GGA-PBEsol run on MoPt₅, film with its surfaces parallel to the (010) planes, about 12 Å thick, with Ir for the outermost Pt finished: density of states within about 0.2 eV of the Fermi energy = 1.050 states/eV per atom
r²SCAN run on La3P2 in R-3m, (11-20) surface, 4.1 Å film finished: density of states within about 0.2 eV of the Fermi energy = 1.157 states/eV per atom
LDA run on Mn2AlO6, (10-10) film, about 8 Å thick (on the ordered crystal's own axes) finished: density of states within about 0.2 eV of the Fermi energy = 0.321 states/eV per atom, spin polarization P close to the Fermi level = 97.26 %, max. atomic spin moment ms = 2.688 Bohr magnetons
GGA-PBEsol run on (11-20)-oriented MgLaPt₄Al₂ surface in R-3m, no. 166, 4.3 Å film (remark: doubtful) finished: density of states within about 0.2 eV of the Fermi energy = 0.497 states/eV per atom
BEEF-vdW run on (010)-oriented Sc₆AsS₅ surface in C2/m, no. 12, 16.5 Å film finished: density of states within about 0.2 eV of the Fermi energy = 0.508 states/eV per atom
LDA run on MoRh₃Zn₂ in P4/mmm, no. 123 finished: density of states within about 0.2 eV of the Fermi energy = 0.629 states/eV per atom
r²SCAN run on (001)-oriented Sc₂SbS surface in Pnma, no. 62, 13.1 Å film finished: density of states within about 0.2 eV of the Fermi energy = 0.844 states/eV per atom
r²SCAN run on (010)-oriented Ni₂AuAgSn₄ surface in C2/m, no. 12, 10.2 Å film finished: density of states within about 0.2 eV of the Fermi energy = 0.562 states/eV per atom
LDA run on L21 TaNi₂Al finished: density of states within about 0.2 eV of the Fermi energy = 0.580 states/eV per atom, mean magnitude of the group velocity on the Fermi surface = 3.511 10⁵ m/s
LDA run on (110)-oriented SrMg₂Y surface in P4/mmm, no. 123, 5.6 Å film finished: density of states within about 0.2 eV of the Fermi energy = 1.090 states/eV per atom
GGA-PBEsol run on Ti2Co2Cu in P4/mbm, (100) surface, 6.7 Å film finished: density of states within about 0.2 eV of the Fermi energy = 1.060 states/eV per atom
r²SCAN run on (010)-oriented CoRhAs₂ surface in P2₁/m, no. 11, 7.0 Å film (remark: doubtful) finished: density of states within about 0.2 eV of the Fermi energy = 0.618 states/eV per atom
GGA-PBEsol run on (100)-oriented Rh₄Ni surface in I4/m, no. 87, 8.8 Å film finished: density of states within about 0.2 eV of the Fermi energy = 1.729 states/eV per atom
r²SCAN run on Nb₂Mo₃ in P4/mmm, no. 123 finished: density of states within about 0.2 eV of the Fermi energy = 0.581 states/eV per atom
GAM run on Ca₂Ir₂In, film with its surfaces parallel to the (100) planes, about 10 Å thick (on the ordered crystal's own axes), with Y for the outermost Ca finished: density of states within about 0.2 eV of the Fermi energy = 0.522 states/eV per atom
N12 run on (100)-oriented CuAl₁₁ surface in C2/m, no. 12, 21.7 Å film finished: density of states within about 0.2 eV of the Fermi energy = 0.387 states/eV per atom